ordered RhTeI0.5Br0.5 [Cm]; r2SCAN+rVV10; Bader partial charge averaged over Rh sites: 0.04 e; Bader partial charge averaged over Te sites: 0.27 e; Bader partial charge averaged over I sites: -0.19 e; Bader partial charge averaged over Br sites: -0.43 e
Ca2PtH4 [Pmmn]; r²SCAN; Bader partial charge averaged over Ca sites: 1.47 e; Bader partial charge averaged over Pt sites: -1.21 e; Bader partial charge averaged over H sites: -0.43 e
PtTeBr2 [P-1]; r2SCAN+rVV10; Bader partial charge averaged over Pt sites: -0.14 e; Bader partial charge averaged over Te sites: 0.81 e; Bader partial charge averaged over Br sites: -0.34 e
CuAsTeO6 [P-31c]; r2SCAN+U; Bader partial charge averaged over Cu sites: 0.87 e; Bader partial charge averaged over As sites: 2.81 e; Bader partial charge averaged over Te sites: 3.35 e; Bader partial charge averaged over O sites: -1.17 e
Sc4CoNi2Cu [R-3m]; r²SCAN; Bader partial charge averaged over Sc sites: 1.47 e; Bader partial charge averaged over Co sites: -1.44 e; Bader partial charge averaged over Ni sites: -1.57 e; Bader partial charge averaged over Cu sites: -1.31 e
EuHgSnS4 [Ama2]; r2SCAN+rVV10; Bader partial charge averaged over Eu sites: 1.58 e; Bader partial charge averaged over Hg sites: 0.58 e; Bader partial charge averaged over Sn sites: 1.57 e; Bader partial charge averaged over S sites: -0.94 e
SrMg2RhGa [P4/mmm]; r²SCAN; Bader partial charge averaged over Sr sites: 1.27 e; Bader partial charge averaged over Mg sites: 1.25 e; Bader partial charge averaged over Rh sites: -3.42 e; Bader partial charge averaged over Ga sites: -0.36 e
Pb2MgSnCl8 [P2/m]; r2SCAN+rVV10; Bader partial charge averaged over Pb sites: 1.35 e; Bader partial charge averaged over Mg sites: 1.75 e; Bader partial charge averaged over Sn sites: 1.38 e; Bader partial charge averaged over Cl sites: -0.73 e